Simulation summary

Formula & Space group & Functional & Remark & Enthalpy of formation [eV per atom] \\
\hline
Ag2TlPBr6 & R-3 & r²SCAN & - & -0.57 \\
InGa4N5 & Imm2 & r²SCAN & - & -0.51 \\
Sr2ThCu2S5 & C2/m & r²SCAN+D4 & - & -1.83 \\
Hf4VS6Se4 & P3m1 & rVV10 & - & -1.37 \\
Ta5NbS6 & P-31m & r²SCAN & - & -0.86 \\
Au3Zn & P4/mmm & BEEF-vdW & - & -0.10 \\
Rb2CdZnSb2 & P-6m2 & r²SCAN & - & -0.49 \\
InSn & P4/mmm & r²SCAN & - & 0.12 \\
Pb2Sn2SSe3 & Pmm2 & LDA & doubtful: it includes the strain energy of another functional's geometry & -0.47 \\
CdHg2Zn2Te5 & R3m & r²SCAN & - & -0.39 \\
HfCo3B & Pm-3m & RPA@r²SCAN & - & -0.31 \\
K2V2Br5Cl & Amm2 & PET-OMat-S (machine-learned potential) & not the ground state & -1.37 \\